cubic perovskite TlNiF3 (Pm-3m): theory against experiment

### Lattice constant a
| source | value | notes |
|---|---|---|
| expt. | 4.1 Å | cubic perovskite, after heat treatment under high pressure |
| expt. | 4.11 Å | cubic perovskite, metastable high-pressure phase |
| HSE | 4.117 Å | calculated |
| GGA-PBE | 4.14 Å | calculated |